Calculations on Clᵢ in TaV₃C [Pnma] with r²SCAN yield a ΔM_tot of the cell on adding one Cl atom of 0.00 μ_B. Calculations on Clᵢ in Nb₅Ge [Cmmm] with r²SCAN yield a ΔM_tot of the cell on adding one Cl atom of 0.00 μ_B. Calculations on Clᵢ in Zr₂GaC MAX phase with r²SCAN yield a ΔM_tot of the cell on adding one Cl atom of 0.00 μ_B. With r²SCAN, we obtain for interstitial Cl in Zr5Ga2C3 [R-3m] a ΔM_tot of the cell on adding one Cl atom of 0.00 μ_B.